We ran RPBE on Ba3O2Te (space group Immm, no. 71) (remark: −0.20 eV on another face) and found that its energy of hydrogen adsorption with the revised Perdew–Burke–Ernzerhof (RPBE) functional is 0.12 eV.

When Sr2MgCdAs2Se (space group R3m, no. 160) is calculated with r2SCAN meta-GGA, the average volume per atom is 27.0 Å³/atom.